DFT results

TaW4Cr [P4/mmm] by r²SCAN → ε″ (interband, 0.5 eV) 30, ε″ (interband, 0.75 eV) 28, ε″ (interband, 1 eV) 37, ε″ (interband, 1.25 eV) 39, ε″ (interband, 1.5 eV) 36, ε″ (interband, 2 eV) 24
CuRh3O6 [Cmmm] by r2SCAN+U → unscreened plasma frequency 2.14 eV, root-mean-square Fermi velocity 2.10 ×10⁵ m/s, ρ·λ 29.2 ×10⁻¹⁶ Ω m², smallest principal plasma frequency 0.78 eV, Drude plasma energy (maximum over directions) 3.44 eV, product of bulk resistivity and mean free path (ρ0λ) along the optimal axis 13.1 ×10⁻¹⁶ Ω m²
Sc2MgZrO [P4/mmm] by r²SCAN → NN Sc–O separation 2.22 Å, NN Zr–O separation 2.28 Å, NN Mg–Zr separation 3.14 Å
La2Au2Sn [Immm] by r²SCAN → ΔHf -0.88 eV/atom